formula	space group	functional	result
Zn8Fe4La	No. 139	DFT (r2SCAN)	ħω_p 2.58 eV; square root of the mean-square Fermi velocity 2.75 ×10⁵ m/s; λ × ρ0 22.4 ×10⁻¹⁶ Ω m²; ωp,min 2.37 eV; maximum plasma energy ħω_p 2.68 eV; ρ × λ (best axis) 21.4 ×10⁻¹⁶ Ω m²
MnYB	No. 129	r2SCAN + SOC	MCA constant 0.68 MJ/m³; MAE 0.21 meV per magnetic atom; magnetocrystalline anisotropy field μ₀H_A 3.6 T; κ (magnetic hardness) 1.94; theoretical maximum energy product 45 kJ/m³; μ₀M_spin 0.48 T
ZnIrRhSi	No. 216	DFT (r2SCAN)	density of states at the Fermi energy including spin-orbit interaction 0.41 per eV per atom; atomization energy per atom with SOC 5.00 eV/atom
NH4PO2F2	No. 62	r2SCAN+rVV10	ΔE(VB1–VB2) 0.00 eV
In9Fe4Sc11	No. 65	DFT (r2SCAN)	average Bader volume of Sc 12.6 Å³; average Bader volume of Fe 21.3 Å³; average Bader volume of In 29.4 Å³
CrRuAs	Pnma	hybrid DFT (HSE06)	calculated min. direct gap 0.38 eV
W2ScYC3	No. 8	DFT (r2SCAN)	compression modulus 182 GPa
Sn2CdPbBr8	No. 10	r2SCAN+rVV10	average Bader volume of Pb 25.5 Å³; average Bader volume of Cd 17.3 Å³; average Bader volume of Sn 23.5 Å³; average Bader volume of Br 38.3 Å³